compound, symmetry, case, functional, result
MoZn2, No. 227, -, r²SCAN, volume 14 Å³ per atom
Mg2GePCl5, No. 156, -, r2SCAN+rVV10, density 2.66 g/cm³; energy above competing phases 16 meV/atom; cohesive energy 3.62 eV/atom
ZrCuSiP, No. 129, -, r²SCAN, plasma energy in r2SCAN 3.28 eV; resistivity at 300 K of a square wire 8 nm wide in r2SCAN 49.0 μΩ cm; phonon-limited resistivity at 77 K by Ziman's formula in r2SCAN 1.21 μΩ cm; rise of the phonon-limited resistivity with temperature at 300 K in r2SCAN 0.418 % per K; Drude lifetime of the electrons at 300 K in r2SCAN 28.8 fs; ratio of the highest to the lowest resistivity by direction 2.81
Pd3In, No. 51, -, GGA-PBEsol, phonon-limited resistivity at 300 K along the best direction 6.60 μΩ cm; ratio of the highest to the lowest resistivity by direction 1.16; phonon-limited resistivity at 77 K by Ziman's formula 1.26 μΩ cm; rise of the phonon-limited resistivity with temperature at 300 K 0.353 % per K; Drude lifetime of the electrons at 300 K 28.7 fs; plasma energy in PBEsol 4.92 eV
Rb2PtSe2, No. 71, "temperature: 300, bands: hse06, carriers: holes, doping: 19", perturbation theory (r2SCAN), "electronic permittivity, as AMSET was given it 5.4"
Y2Mo3Sn4, No. 71, -, GGA-PBEsol, formation energy -0.3 eV per atom
Th2Sn2N2S3, No. 166, -, r²SCAN, electron effective mass 0.87 electron masses
KZr2Te6, No. 71, -, r2SCAN+rVV10, width of the hyperbolic range of photon energy 1.11 eV; chroma C* 6; lightness L* 64; redness a* 4; yellowness b* -4; least plasma energy over polarisations 0.55 eV